Simulation summary

Formula & Space group & Method & Theoretical band gap [eV] \\
\hline
LaO6PbSb & P6_322 & DD-r2SCANH with spin-orbit coupling & 4.65 \\
S4SnSr2 & Ama2 & HSEsol & 3.62 \\
SrNi2(PO4)2·2H2O & C2/m & r2SCAN+U+rVV10 & 4.29 \\
MoO3·2H2O & P1 & r2SCAN+U+rVV10 & 2.64 \\